Computed values

Formula; Functional; Remark; Segregation energy from the Ir lattice interior, most stable bulk site as reference (negative = stable segregation) [eV]
Ga diffusion along the Σ11 (113)[1-10] symmetric tilt grain boundary in fcc Ir; RPBE; the same calculation in r2SCAN missed its lab check; -0.32